## TaPbCsO4 (#11)
r²SCAN+rVV10 results
EFG Vzz (Cs): -9.61 ×10²¹ V/m²
(Vxx − Vyy)/Vzz at the Cs site: 0.70
magnitude of the Cs quadrupole coupling constant: 0.797 MHz
highest NQR transition frequency for Cs: 0.162 MHz
EFG Vzz (Pb): -31.9 ×10²¹ V/m²
(Vxx − Vyy)/Vzz at the Pb site: 0.39

## Ti2Co2Rh2ZnAl (P-4m2)
r2SCAN results
remark: metallic, and in good metals electrons carry most of the heat
K/G: 2.31
longitudinal sound velocity vL: 6.03 km s⁻¹
transverse acoustic velocity: 3.16 km s⁻¹
average acoustic velocity: 3.53 km s⁻¹
Debye temperature: 445 K
κL,min: 1.2 W m⁻¹ K⁻¹